First-principles data

r2SCAN+SOC gives a Sn dopant on an In site in Zr₃InC [Cmcm] (substitution level 1/6) a DOS within ~0.4 eV of EF of 0.581 states/eV per atom.

r2SCAN meta-GGA predicts that a Sn dopant on a Pt site in L10 CoPt (substitution level 1/16) has a lattice parameter a of 2.685 Å, a length of lattice vector c of 3.748 Å, an average distance from the dopant site to its 12 nearest neighbors of 2.736 Å and a change in cell volume per atom of 1.254 %.

r2SCAN meta-GGA gives ScHfAs [P4/nmm] a lattice parameter a of 3.995 Å, a length of lattice vector c of 7.469 Å, a density of 8.312 g cm⁻³, a mean NN distance of 2.785 Å and an average distance between As and its 9 nearest neighbours of 2.863 Å.

HSE06 hybrid DFT gives Zn substituting for Fe (site 6 of 7) in MnFe7Pt3Ni3 [P4mm] (14.3% Zn) a DOS within ~0.4 eV of EF of 0.370 states/eV per atom, a degree of spin polarisation around EF of -42.13 %, a total spin moment ms of the cell of 26.77 Bohr magnetons and a maximum spin magnetic moment on a single atom of 3.917 Bohr magnetons.

rVV10 gives a two-dimensional crystal of Mo₃S₅Te [Cm] (number of layers: 2) (remark: doubtful) an ionization potential (IP) of 4.59 eV.

HISS predicts that S substituting for B in Cr2B [I4/mcm] (1 in 8) has a DOS within ~0.4 eV of EF of 0.444 states/eV per atom.

rev-vdW-DF2 predicts that a K₂TiBr₄I₂(001) slab [C2/m] (6.2-Å-thick slab) (remark: doubtful: it includes the strain energy of another functional's geometry) has a surface energy of 0.13 J m-2.

optB88-vdW gives a neutral Se-on-Pb antisite defect (next to 5 Se and 1 Te) in Pb₆Sn₂Se₃Te₅ [Amm2] (32-atom supercell, elemental reference states) (remark: doubtful: it includes the strain energy of another functional's geometry) a defect formation enthalpy ΔHf of 2.52 eV.